crystal & space group & theory & average volume per atom [A^3/atom] \\
\hline
Sr2ReRhO6 & R-3 & CHGNet 0.3.0 (machine-learned potential) & 12.6 \\